Calculated properties

With r²SCAN, we obtain for CePtSb [P63mc] a calculated bandgap of 0.00 eV. With r²SCAN, we obtain for LiMn4N5 [I4/m] a volume of 8.7 Å3/atom. Calculations on NaNi2BeAs [P4/nmm] (anion: As) with r²SCAN+rVV10 yield a hydrolysis reaction energy ΔE for AsH3 generation of -1.90 eV per H₂O. With r²SCAN+rVV10, we obtain for PbTaO4 [P63/mmc] an E_form of -2.05 eV atom⁻¹. With r²SCAN+U, we obtain for Li5Fe2O8 [P2] an E_form of -1.60 eV atom⁻¹. Calculations on AgNiF3 [I4/mcm] with r²SCAN yield an E_form of -1.83 eV atom⁻¹. With r²SCAN+rVV10, we obtain for Li2SiH4Cl2 [P3] a calculated difference between the minimum direct gap and the fundamental band gap of the freestanding monolayer of 0.01 eV, an ionisation energy of a free-standing layer of 7.61 eV, a vacuum level difference across the freestanding monolayer of 0.47 eV, a calculated ΔEg (free-standing 1L − bulk) of 0.30 eV and a net sheet magnetisation of a free-standing layer of 0 μB per nm². With the Bethe-Salpeter equation (on r²SCAN's bands), we obtain for TlAl2TeBr5 [P-1] a BSE binding energy of the lowest singlet exciton of 1.296 eV, a splitting between the lowest singlet and the lowest bright exciton of 489 meV, a splitting between the lowest singlet and the first non-dark singlet of 424 meV, a total oscillator strength of the first bright excitonic transition of 0.25 per nm³, a f_osc (first bright exciton, optimal polarization) of 0.7 per nm³ and a ΔEST of 413.2 meV. With r²SCAN+rVV10, we obtain for Si2H4O(OH)Cl [P1] a volume of 14.1 Å3/atom. In the lab, Ba3Sb2 (phase not stated) shows a formation enthalpy of -175 kcal/mol (298 K). With r²SCAN+rVV10, we obtain for Ba3Sb2 (tribarium diantimonide) [R-3c] an E_form of -1.19 eV atom⁻¹. With r²SCAN+rVV10, we obtain for Pb2RuI6 [P21/c] a volume of 34.1 Å3/atom. In the lab, AlPO4 (trigonal, P3121) shows a density of 2.56 g/cm³ (single crystal, 298 K). Calculations on AlPO4 (aluminium orthophosphate) [I23] with r²SCAN yield a density of 1.42 g/cm^3, a decomposition energy ΔEd (compound minus competing phases) of 23 meV atom⁻¹ and an E_coh per atom of 5.89 eV atom⁻¹. Calculations on Ag2Pb2O3 [P-1] with r²SCAN+rVV10 yield a total magnetic moment per atom of 0.00 μ_B/atom. With HSE06, we obtain for RbGaH2 [Cmcm] an E_form of -0.25 eV atom⁻¹. Calculations on Mg3PoSe2 [Cc] with HSE06 yield a calculated direct gap Eg^dir of 2.51 eV. With r²SCAN, we obtain for GdBO3 (gadolinium orthoborate) [P21/c] a density of 6.04 g/cm^3, a decomposition energy ΔEd (compound minus competing phases) of 28 meV atom⁻¹ and an E_coh per atom of 7.03 eV atom⁻¹. With r²SCAN, we obtain for MnCoSi2 [P21] an E_form of -0.36 eV atom⁻¹. With HSE06, we obtain for KBe4P3 [P4/mmm] a calculated bandgap of 1.30 eV. Calculations on RaYCuSe3 [Cmcm] with r²SCAN yield a density of 6.35 g/cm^3, a decomposition energy ΔEd (compound minus competing phases) of -58 meV atom⁻¹ and an E_coh per atom of 4.66 eV atom⁻¹. With HSE06, we obtain for Sr2ScGaO5 [Ima2] a calculated direct gap Eg^dir of 4.51 eV. Calculations on LuNiP [I41md] with r²SCAN yield a bulk modulus K of 143 GPa. Calculations on La2SCl2 [R-3m] with r²SCAN+rVV10 yield a total magnetic moment per atom of 0.00 μ_B/atom. Calculations on Y3SbSe6 [Pm] with r²SCAN+D4 yield a total magnetic moment per atom of 0.00 μ_B/atom. With r²SCAN, we obtain for Sc3NiGa3Si2 [P-62m] a density of 5.23 g/cm^3, a decomposition energy ΔEd (compound minus competing phases) of 33 meV atom⁻¹, an E_coh per atom of 4.55 eV atom⁻¹ and a density of states at the Fermi level of 0.39 per eV per atom. Calculations on Na2MoO4 (disodium molybdate) [Fd-3m] (gap: HSE06) with the Bethe-Salpeter equation (on r²SCAN's bands, from HSE06's gap) yield a first optically allowed excitonic transition energy (using the HSE06 bandgap) of 3.34 eV. Calculations on Ca7Pt3 [P63mc] with PBE yield an E_form of -0.70 eV atom⁻¹. With r²SCAN, we obtain for IrInSn [Fddd] a bulk modulus K of 133 GPa. With r²SCAN, we obtain for Cs2PdTe2 [Immm] a density of 5.34 g/cm^3, a decomposition energy ΔEd (compound minus competing phases) of -17 meV atom⁻¹ and an E_coh per atom of 2.98 eV atom⁻¹. With HSE06+D3, we obtain for ordered HfBr0.5Cl2.5 [Amm2] a volume of 26.2 Å3/atom. Calculations on Li2SrSn [P63mc] with HSE06 yield a volume of 27.4 Å3/atom. Calculations on Co2RhCl6 [Pnnm] (transition: Néel) with r²SCAN disordered spins yield a T_N^MFA (disordered-spin method) of 161 K. With r²SCAN, we obtain for LiLa4AuO8 [Cmmm] a density of 7.13 g/cm^3, a decomposition energy ΔEd (compound minus competing phases) of -25 meV atom⁻¹ and an E_coh per atom of 6.08 eV atom⁻¹.